hexagonal NaNbSeS [P6_3mc, hexagonal] (evaluated at temperature T = 300 K) was studied in r²SCAN, where its frequency below which phonons contribute 50% of κL in 100 nm grains equals 104 cm^-1 and its frequency below which phonons contribute 90% of κL in 100 nm grains equals 167 cm^-1.
Within r²SCAN+rVV10, trigonal SrCd2As2 [P-3m1, trigonal] (evaluated at temperature T = 300 K) is found to have a frequency below which phonons contribute 50% of κL in 100 nm grains of 49 cm^-1 and a frequency below which phonons contribute 90% of κL in 100 nm grains of 109 cm^-1.
Within r²SCAN, trigonal LaAlTeO6 [P-31c, trigonal] (evaluated at temperature T = 600 K) is found to have a frequency below which phonons contribute 50% of κL in 100 nm grains of 81 cm^-1 and a frequency below which phonons contribute 90% of κL in 100 nm grains of 301 cm^-1.
monoclinic Mn2VO3(PO4) [Cm, monoclinic] (evaluated at temperature T = 300 K) was studied in r²SCAN+U, where its frequency below which phonons contribute 50% of κL in 100 nm grains equals 75 cm^-1 and its frequency below which phonons contribute 90% of κL in 100 nm grains equals 237 cm^-1.